Computed values

[r²SCAN] silver indium gallium telluride (Ag2InGaTe4) (I-4): B0 = 44 GPa